Computed values

KTaO3 (space group Pm-3m), +1.6% biaxial strain in the (111) plane | r2SCAN | lowest zone-center optical phonon frequency (negative if imaginary) -96.00 1/cm